Computed values

La$_{3}$IrAl$_{3}$Sn$_{2}$ in P$\bar{6}$2m was studied in DFT-r2SCAN, where its shear modulus equals 43.3 GPa, its Young's modulus equals 109 GPa, its Poisson ratio equals 0.25, its density equals 6.90 g/cm³, its hydrostatic bulk modulus equals 71.7 GPa and its universal anisotropy index equals 0.98.
Within DFT-r2SCAN, YCoZn$_{2}$ in Cmcm is found to have a nearest neighbours (Co–Zn) of 2.49 Å and a nearest neighbours (Y–Co) of 2.71 Å.
Sr2MnS2F2 in P-4m2 was studied in DFT-r2SCAN, where its bulk modulus equals 62 GPa.
Within r2SCAN+rVV10, Tl3AsBr6 in P21/c is found to have an electrons per atom (filled shells, Tl 6s) of 1.9, a band centre from the valence band top (filled shells, Tl 6s) of -4.02 eV, an electrons per atom (filled shells, Tl 6p) of 0.8, an electrons per atom (filled shells, As 4s) of 2.0, a band centre from the valence band top (filled shells, As 4s) of -10.05 eV and an electrons per atom (filled shells, As 4p) of 2.4.
C$_{7}$H$_{19}$Cl$_{2}$N$_{3}$OPtS in Cc was studied in r2SCAN+rVV10, where its mean Bader basin volume (N) equals 11.5 Å³, its mean Bader basin volume (H) equals 6.3 Å³, its mean Bader basin volume (Pt) equals 22.4 Å³, its mean Bader basin volume (C) equals 8.9 Å³, its mean Bader basin volume (O) equals 17.4 Å³ and its mean Bader basin volume (S) equals 10.1 Å³.
K$_{2}$BiIO$_{6}$ in Fm$\bar{3}$m was studied in r2SCAN shifted to the HSE06 gap, where its direct absorption at 589 nm equals 0.00 per μm and its efficiency of an ideal solar cell 0.5 μm thick by direct absorption equals 0.8 %.
ZnNi3O7 in R-3 was studied in r2SCAN+U, where its gap slope with pressure equals 8.1 meV/GPa, its calculated gap slope with log volume equals -0.85 eV, its calculated least direct gap slope with log volume equals -1.26 eV and its hydrostatic bulk modulus equals 105 GPa.
Mg$_{3}$In$_{2}$Al in Cmmm was studied in DFT-r2SCAN, where its formation energy equals -0.07 eV/atom.